A Si atom (bonded to 4 O at 1.61 to 1.67 Å; 4.1 Å from the defect's centre; 1.2 Å into the amorphous SiO2 from the interface) at an O vacancy with added N (charge +5; 0.9 Å into the amorphous InGaZnO4 from the interface) in a stack of a-SiO2 on a-InGaZnO4 was studied in PBEsol ΔSCF on HSE06 geometries (remark: atoms' shifts narrowly missed their lab check; one small model of the interface; includes a wider rearrangement of the stack; an unsure alignment; atoms move off their sites; the frozen core made Si's shifts 12% too large in test molecules), where its Si 2p BE shift vs. the same atom without the defect equals 1.28 eV, its Si 2p core-level shift in the initial-state approximation, with respect to the same atom in the absence of the defect equals 1.17 eV and its screening part of the defect-induced Si 2p core-level shift (same atom, with vs. without the defect) equals 0.11 eV.
Within r²SCAN on r²SCAN+rVV10 geometries, intact adsorbed Hf(NEtMe)4 on hydroxylated monoclinic ZrO2 (-111) facet with 4.5 μ-OH groups per nm² (coverage 0.75 per nm²) (remark: at best metastable, as a reacted form is lower; a bond of the surface opens) is found to have an adsorption-induced vacuum level shift ΔE_vac (relative to the surface without adsorbate) of -0.14 eV.